DFT results

formula  system  theory  remark  result
β-Si3N4(0001) with 6.0 NH2 and 6.0 NH per nm²  etch step (*N)SiF3 + HF(g) + H2O(g) → *NH + H2O(g) + SiF4(g) (HF breaking the last Si-N back bond, with H2O as the proton's relay; once the site has reacted with 2 HF; the site also has a dative bond), 1.50 nm² cell  ωB97M-V//r2SCAN+rVV10  r2SCAN+rVV10 missed its lab check on barriers; the reference surface relaxed to a lower form  intrinsic activation energy (relative to the adsorbed reactant) 1.51 eV; transition-state energy vs. reactants at infinite separation 0.17 eV; reverse reaction barrier with the products still adsorbed 2.08 eV; overall energy barrier, desorption included (largest energy rise from any state to any later state) 1.51 eV
a-SiO2 surface, OH coverage 4.1 nm⁻²  reaction O-H* + O-SnCl3* → (O)2SnCl2* + HCl (later ligand exchange; following O-H* + SnCl4 → O-SnCl3* + HCl; the grafted Sn is bonded to one O and one OH of the surface), surface cell area 1.45 nm²  RPBE//r2SCAN+rVV10  r2SCAN+rVV10 missed its lab check on barriers; one patch of a glass that a learned potential made  activation barrier 0.93 eV; reverse activation barrier measured from the adsorbed final state 0.39 eV; overall activation energy, largest rise from any state to a later one, with desorption included 0.93 eV
Ge(110) surface with each topmost Ge atom bonded to one H atom  etch step (*Ge)(*GeH)2GeH + N2O(g) → (*GeH)2GeH-O-*Ge + N2(g) (N2O inserting O into the Ge-Ge back bond), 1.36 nm² supercell  HSE06-D3(BJ)//r2SCAN+rVV10  r2SCAN+rVV10 missed its lab check on barriers  energy barrier from the adsorbed reactants to the transition state 2.58 eV; relative TS energy (separated reactants = 0) 2.43 eV; E(TS) − E(adsorbed products) 4.90 eV; overall activation energy (maximum energy rise from any state to any later state, desorption included) 2.58 eV
otherwise H-covered Si(001)-2×1, with its top layer of Ge  reaction B(C2H5)2* → BH(C2H5)* + C2H4(g) (β-hydride elimination; the group's β H atom goes to the B atom that bore the alkyl) at the two atoms of one dimer (Ge-B(C2H5)2 and Ge-H), 2.36 nm² surface cell  rev-vdW-DF2//r2SCAN+rVV10  not checked against measurements; no saddle was found  activation energy 1.60 eV
Si(100)-(2×1), with one H on each dimer atom  etch step (*Si)2SiBr2 + Br(g) → (*Si)SiBr3 + *Si• (Br• breaking the Si-Si back bond; once the site has reacted with 1 HBr), 1.18 nm² cell  RPBE//r2SCAN+rVV10  r2SCAN+rVV10 missed its lab check on barriers; a barrierless path may exist; a structure isn't fully relaxed; its electronic state is in doubt; semilocal DFT tends to lower or remove radicals' barriers; the path was followed in a higher electronic state  Ea from the initial state of the path 0.06 eV; reverse activation energy 0.34 eV; max_(i<j) (Ej − Ei) along the reaction path 0.06 eV
chlorinated α-Al2O3(0001) (terminal Cl: 5.1 nm⁻², bridging OH: 5.1 nm⁻²)  etch step *AlCl + HCl(g) → *AlCl-Cl + H (on 1 O) (HCl splitting its H-Cl bond), 1.37 nm² supercell  RPBE//r2SCAN+rVV10  not checked against measurements; a lower path may exist  energy barrier from the adsorbed reactants to the transition state 0.87 eV; relative TS energy (separated reactants = 0) 1.26 eV; reverse activation energy 0.55 eV; effective activation energy Ea,eff (greatest rise from any state to any later state) 1.26 eV